Simulation summary

* orthorhombic Co21NiPt2 in #71, at 3 GPa: DFT-PBEsol longest Ni–X distance (X = first-shell neighbor) 2.480 angstrom, ΔV/V -1.169 %
* monoclinic C10H24N2NiO6 in #5, at 2 GPa: r²SCAN+rVV10 longest Ni–X distance (X = first-shell neighbor) 2.070 angstrom
* NbW3Ni4Ge4 in Pm, -0.75% biaxial strain in the (001) plane: DFT-r2SCAN longest Ni–X distance (X = first-shell neighbor) 2.359 angstrom, strain along the (001) plane normal 0.767 %
* orthorhombic ZrNiGe in #62, +1% uniaxial strain along [100]: DFT-r2SCAN longest Ni–X distance (X = first-shell neighbor) 3.141 angstrom, mean strain normal to the load axis -0.248 %
* orthorhombic Ni10SnSiSe4 in #65, -2.4% uniaxial strain along [001]: r²SCAN+rVV10 longest Ni–X distance (X = first-shell neighbor) 2.675 angstrom, mean strain normal to the load axis 0.768 %
* monoclinic Co2Ni3Pd3 in #10, -1% uniaxial strain along [010]: DFT-PBEsol longest Ni–X distance (X = first-shell neighbor) 2.744 angstrom, mean strain normal to the load axis 0.315 %
* orthorhombic SrIrNi in #74, +1.6% uniaxial strain along [100]: DFT-r2SCAN longest Ni–X distance (X = first-shell neighbor) 2.671 angstrom, mean strain normal to the load axis -0.642 %
* orthorhombic MnFe8Ni3 in #47, at 2.5 GPa: DFT-r2SCAN longest Ni–X distance (X = first-shell neighbor) 2.482 angstrom, ΔV/V -1.388 %
* MnNi5Cu6 in Immm, at 3 GPa: DFT-r2SCAN longest Ni–X distance (X = first-shell neighbor) 2.539 angstrom, ΔV/V -1.610 %
* monoclinic MnNiV2O7 in #5, -1.5% uniaxial strain along [001]: DFT-r2SCAN (remark: not the ground state) longest Ni–X distance (X = first-shell neighbor) 2.075 angstrom, mean strain normal to the load axis 0.634 %
* orthorhombic Mn4FeNi3 in #47: DFT-PBEsol longest Ni–X distance (X = first-shell neighbor) 2.909 angstrom
* Ni7AgIn4 in Imm2: DFT-r2SCAN longest Ni–X distance (X = first-shell neighbor) 3.027 angstrom
* Pt2AgNiSi4 in Pm, -1.5% biaxial strain in the (001) plane: DFT-r2SCAN longest Ni–X distance (X = first-shell neighbor) 2.874 angstrom, strain along the (001) plane normal 1.743 %
* monoclinic Mn2Co3Pt4Ni3 in #10, +3% biaxial strain in the (001) plane: DFT-PBEsol longest Ni–X distance (X = first-shell neighbor) 2.793 angstrom, strain along the (001) plane normal -4.132 %
* Ti5Pt3Ni2Ge5 in C2, at 10 GPa: DFT-HSE06 longest Ni–X distance (X = first-shell neighbor) 2.429 angstrom, ΔV/V -5.141 %
* orthorhombic Co10NiPtAl4 in #44: DFT-PBEsol longest Ni–X distance (X = first-shell neighbor) 2.549 angstrom
* monoclinic NiWSe4 in #13, +1.5% uniaxial strain along [100]: DFT-r2SCAN longest Ni–X distance (X = first-shell neighbor) 2.447 angstrom, mean strain normal to the load axis -0.579 %
* orthorhombic PdNi3B2 in #42, +1% uniaxial strain along [100]: DFT-r2SCAN longest Ni–X distance (X = first-shell neighbor) 2.209 angstrom, mean strain normal to the load axis -0.280 %
* ScNiAl2 in Cmcm, +1.2% uniaxial strain along [100]: DFT-r2SCAN longest Ni–X distance (X = first-shell neighbor) 2.937 angstrom, mean strain normal to the load axis -0.387 %
* monoclinic Ru2NiCu5 in #12, at 20 GPa: DFT-r2SCAN longest Ni–X distance (X = first-shell neighbor) 2.897 angstrom, ΔV/V -7.819 %
* orthorhombic Fe7Ni in #47, -1% biaxial strain in the (100) plane: DFT-PBEsol longest Ni–X distance (X = first-shell neighbor) 2.432 angstrom, strain along the (100) plane normal 1.362 %
* Fe2Co5Ni5 in C2/m, +0.5% biaxial strain in the (010) plane: DFT-PBEsol longest Ni–X distance (X = first-shell neighbor) 2.498 angstrom, strain along the (010) plane normal -0.586 %
* orthorhombic Sc7Ni2Te2 in #44: DFT-r2SCAN longest Ni–X distance (X = first-shell neighbor) 3.024 angstrom
* α-NiMoO4, +1.6% biaxial strain in the (100) plane: DFT-HSE06 longest Ni–X distance (X = first-shell neighbor) 2.106 angstrom, strain along the (100) plane normal -1.683 %